Calculated properties

When HfTiS4 [P-3m1] (1 + 1 superlattice) is calculated with HSE06+D3, the m$_{h}$* (harmonic average over directions) is 0.284 m₀.